First-principles data

Task: estimate the DFT-r2SCAN result for monoclinic In$_2$CuLa$_8$ (space group #12).
Answer: spectral width of the indefinite-permittivity range 0.00 eV and average interband ε₂ between 800 and 2500 nm 49